DFT results

Within HSE06 ΔSCF on r²SCAN+rVV10 geometries, a surface Zr atom (bonded to 4 O and 2 F, and to Cl of the adsorbate; 0.9 Å below the adsorbate-free surface's top heavy atom) beside reacted SiMe3Cl (split into C3H9Si (on O) and Cl (on Zr)) on fluorinated m-ZrO$_2$(001) with 7.5 bridging F/nm² (coverage 0.93 per nm²) (remark: its lab check passed, but had no case like this; other products may be lower; less sure for a transition metal in a compound) is found to have a XPS chemical shift of Zr 3d5/2 from the substrate component of 0.49 eV.